| Formula | Symmetry | Method | Remark | ΔH$_{f}$ [eV/atom] | expt. |
|---|---|---|---|---|---|
| Ba2HgGa2O6 | R-3m | MACE-MPA-0 (machine-learned potential) | - | -1.85 | - |
| As$_{2}$PCl | P3m1 | DFT (LDA) | - | -0.13 | - |
| TaTiSi2 | Cmmm | MACE-MPA-0 (machine-learned potential) | - | -0.38 | - |
| CrAuAgO$_{3}$ | C2/c | PBE+U | - | -1.15 | - |
| PdPtNi<sub>2</sub>O<sub>4</sub> | C2/m | rSCAN | doubtful: it includes the strain energy of another functional's geometry | -0.85 | - |
| PtZrGe$_{2}$ | Pmc2$_{1}$ | PET-OMat-S (machine-learned potential) | - | -0.51 | - |
| AlInS$_{3}$ | P6$_{3}$/mmc | SevenNet-l3i5 (machine-learned potential) | - | -0.71 | - |
| WLi$_{4}$O$_{4}$ | I4/m | DFT (PBE) | - | -1.95 | - |
| PbTi$_{2}$Ba$_{3}$O$_{9}$ | Amm2 | SevenNet-l3i5 (machine-learned potential) | - | -2.60 | - |
| WS$_{2}$ | Pmn2$_{1}$ | DFT (LDA) | doubtful: it includes the strain energy of another functional's geometry | -0.93 | WS2 (hexagonal, P63/mmc): formation enthalpy = -0.8962 eV/atom (298 K) |
| ordered Cd$_{0.25}$Zn$_{0.75}$S | P3m1 | DFT (PBE) | - | -0.76 | - |
| RbMn3NbO9 | Pmn21 | PBE+U | - | -2.10 | - |